{"compound": "Sr2Sb2O7", "space_group": "Imma", "system": "-1.6% biaxial strain in the (001) plane", "method": "r²SCAN", "lowest zone-center optical phonon frequency (negative if imaginary) [cm^-1]": 55.71, "average electronic part of the relative permittivity": 3.653, "directionally averaged long-wavelength refractive index": 1.911}
{"compound": "rhombohedral InSi2", "space_group": "No. 166", "method": "PBEsol", "lowest zone-center optical phonon frequency (negative if imaginary) [cm^-1]": 56.26, "ab-plane electron-phonon resistivity at room temperature [μΩ-cm]": 25.82, "c-axis ρ_e-ph at room temperature [μΩ-cm]": 10.97, "EPC constant λ": 0.865, "electron mean free path (EMFP) at room temperature [nm]": 7.463}
{"compound": "monoclinic At2Cl", "space_group": "No. 5", "method": "rVV10", "lowest zone-center optical phonon frequency (negative if imaginary) [cm^-1]": 19.37}
{"compound": "hexagonal HgPb5Se4Te2", "space_group": "No. 187", "method": "PBEsol", "lowest zone-center optical phonon frequency (negative if imaginary) [cm^-1]": 11.78}
{"compound": "cubic PbAuNi2", "space_group": "No. 225", "method": "BEEF-vdW", "lowest zone-center optical phonon frequency (negative if imaginary) [cm^-1]": 102.9}
{"compound": "monoclinic Ga2In3P4Sb", "space_group": "No. 8", "system": "shear strain of +1.5% between the [100] and [010] directions", "method": "PBEsol", "lowest zone-center optical phonon frequency (negative if imaginary) [cm^-1]": 53.73}
{"compound": "orthorhombic W2VTiN2", "space_group": "No. 44", "method": "PET-OMAD-S (machine-learned potential)", "lowest zone-center optical phonon frequency (negative if imaginary) [cm^-1]": 128.3}
{"compound": "Ti5MoCN5", "space_group": "P3m1", "method": "PBEsol", "lowest zone-center optical phonon frequency (negative if imaginary) [cm^-1]": 110.1}
{"compound": "LaRhP", "space_group": "I41md", "method": "MACE-MPA-0 (machine-learned potential)", "lowest zone-center optical phonon frequency (negative if imaginary) [cm^-1]": 64.50}
{"compound": "rhombohedral Al3CoTa2", "space_group": "No. 166", "method": "r²SCAN", "lowest zone-center optical phonon frequency (negative if imaginary) [cm^-1]": 113.4}
{"compound": "monoclinic Y2ZnF8", "space_group": "No. 12", "method": "PBEsol", "lowest zone-center optical phonon frequency (negative if imaginary) [cm^-1]": 101.3}
{"compound": "tetragonal AlLiI4", "space_group": "No. 82", "system": "-1.5% equibiaxial strain in (100)", "method": "r²SCAN", "lowest zone-center optical phonon frequency (negative if imaginary) [cm^-1]": 30.70}
{"compound": "Zr2TaNbO8F2", "space_group": "P2", "system": "+2.25% biaxial strain in the (001) plane, other dimensions held", "method": "r²SCAN", "lowest zone-center optical phonon frequency (negative if imaginary) [cm^-1]": 100.8}
{"compound": "cubic Rh3Nb", "space_group": "No. 221", "system": "+3% biaxial strain in (110), no Poisson relaxation", "method": "r²SCAN", "lowest zone-center optical phonon frequency (negative if imaginary) [cm^-1]": 98.93}
{"compound": "orthorhombic PdIn2ClBr3", "space_group": "No. 38", "method": "PBEsol", "lowest zone-center optical phonon frequency (negative if imaginary) [cm^-1]": 35.58}
{"compound": "rhombohedral La2MgSiO6", "space_group": "No. 148", "method": "PBEsol", "lowest zone-center optical phonon frequency (negative if imaginary) [cm^-1]": 39.69, "average electronic part of the relative permittivity": 4.742, "directionally averaged long-wavelength refractive index": 2.178, "refractive index difference n_e − n_o": -0.022}
{"compound": "TiNI", "space_group": "P4/nmm", "method": "vdW-DF2", "lowest zone-center optical phonon frequency (negative if imaginary) [cm^-1]": -77.28}
{"compound": "orthorhombic AlGaB2P4", "space_group": "No. 38", "method": "PBEsol", "lowest zone-center optical phonon frequency (negative if imaginary) [cm^-1]": 101.2}
{"compound": "GaAl2NP2", "space_group": "P3m1", "system": "-1% biaxial strain in the (0001) plane", "method": "PBEsol", "lowest zone-center optical phonon frequency (negative if imaginary) [cm^-1]": 79.09}
{"compound": "cubic GaRh3", "space_group": "No. 221", "method": "HSEsol+SOC", "lowest zone-center optical phonon frequency (negative if imaginary) [cm^-1]": 154.1}
{"compound": "Ca2PbSb2", "space_group": "Immm", "method": "HISS", "lowest zone-center optical phonon frequency (negative if imaginary) [cm^-1]": 63.88}
{"compound": "L12 Pt3Ag", "space_group": "Pm-3m", "system": "-1.6% uniaxial strain along [001]", "method": "LDA", "lowest zone-center optical phonon frequency (negative if imaginary) [cm^-1]": 124.2}
{"compound": "trigonal Sc2GeSb2Te7", "space_group": "No. 164", "method": "rVV10", "lowest zone-center optical phonon frequency (negative if imaginary) [cm^-1]": 14.63}
{"compound": "tetragonal Cu4Pt2Ba", "space_group": "No. 139", "method": "HSE06", "lowest zone-center optical phonon frequency (negative if imaginary) [cm^-1]": 68.27}
{"compound": "tetragonal W2LaSi2C", "space_group": "No. 123", "method": "PBEsol", "lowest zone-center optical phonon frequency (negative if imaginary) [cm^-1]": 118.0, "ab-plane electron-phonon resistivity at room temperature [μΩ-cm]": 28.85, "c-axis ρ_e-ph at room temperature [μΩ-cm]": 35.94, "EPC constant λ": 0.459, "electron mean free path (EMFP) at room temperature [nm]": 5.396}
{"compound": "rhombohedral In2Sc2YN5", "space_group": "No. 166", "system": "-0.75% equibiaxial strain in (0001)", "method": "r²SCAN", "lowest zone-center optical phonon frequency (negative if imaginary) [cm^-1]": 82.55, "isotropic average of the lattice thermal conductivity tensor at room temperature [W m⁻¹ K⁻¹]": 11.01, "basal-plane (⊥ c) lattice thermal conductivity at room temperature [W m⁻¹ K⁻¹]": 12.87, "lattice thermal conductivity parallel to c (300 K) [W m⁻¹ K⁻¹]": 7.313, "direction-averaged lattice contribution to the thermal conductivity at room temperature with every element isotopically pure [W m⁻¹ K⁻¹]": 11.03}
{"compound": "tetragonal InScN2", "space_group": "No. 141", "system": "under an applied pressure of 10 GPa", "method": "r²SCAN", "lowest zone-center optical phonon frequency (negative if imaginary) [cm^-1]": 152.8, "isotropic average of the lattice thermal conductivity tensor at room temperature [W m⁻¹ K⁻¹]": 21.58, "basal-plane (⊥ c) lattice thermal conductivity at room temperature [W m⁻¹ K⁻¹]": 22.35, "lattice thermal conductivity parallel to c (300 K) [W m⁻¹ K⁻¹]": 20.05, "direction-averaged lattice contribution to the thermal conductivity at room temperature with every element isotopically pure [W m⁻¹ K⁻¹]": 21.61}
{"compound": "cubic WHf", "space_group": "No. 227", "method": "HISS+SOC", "lowest zone-center optical phonon frequency (negative if imaginary) [cm^-1]": 101.5}
{"compound": "tetragonal CHN", "space_group": "I4mm", "system": "at 6 GPa", "method": "PET-OMAD-S+D3(BJ) (machine-learned potential)", "lowest zone-center optical phonon frequency (negative if imaginary) [cm^-1]": 314.3}
{"compound": "tetragonal CuAgTa2", "space_group": "No. 99", "method": "PET-MAD-S 1.6 (machine-learned potential)", "lowest zone-center optical phonon frequency (negative if imaginary) [cm^-1]": 114.2}
{"compound": "Sn2Ge5C", "space_group": "Cmm2", "system": "-0.8% biaxial strain in the (100) plane", "method": "PBEsol", "lowest zone-center optical phonon frequency (negative if imaginary) [cm^-1]": 57.55}
{"compound": "MgAg2SnSe4", "space_group": "I-42m", "system": "-0.5% biaxial strain in the (100) plane", "method": "SevenNet-l3i5+D3(BJ) (machine-learned potential)", "lowest zone-center optical phonon frequency (negative if imaginary) [cm^-1]": 25.75}